Calculated properties

Within r2SCAN meta-GGA, SnPbAu in R3m is found to have a net moment of 0.0 μB/atom.
TiAl3-type Pt3Ta was studied in r²SCAN+rVV10, where its net moment equals 0.0 μB/atom.
Within r2SCAN meta-GGA, CuRhZr4 in I422 is found to have a net moment of 0.0 μB/atom.
RbKNa2Te4 in P-6m2 was studied in r2SCAN meta-GGA, where its net moment equals 0.0 μB/atom.
Within r2SCAN meta-GGA, BaCl2 in P4/nmm is found to have a net moment of 0.0 μB/atom.
Within r2SCAN meta-GGA, WTaSc2C4 in R-3m is found to have a net moment of 0.0 μB/atom.
CrSb2S4Br in C2/m was studied in r²SCAN+rVV10, where its net moment equals 0.0 μB/atom.
Within DFT (PBE), Li2Rh in P6/mmm is found to have a net moment of 0.0 μB/atom.
Within HSE06 hybrid DFT, In2Cu3Sr4P5 in P-6m2 is found to have a net moment of 0.0 μB/atom.
Within r2SCAN meta-GGA, Mg3Rh4As in Im-3m is found to have a net moment of 0.0 μB/atom.
Within r2SCAN meta-GGA, SnRbCsO3 in C2/c is found to have a net moment of 0.0 μB/atom.
Within r2SCAN meta-GGA, AlCaBS4 in I-4 is found to have a net moment of 0.0 μB/atom.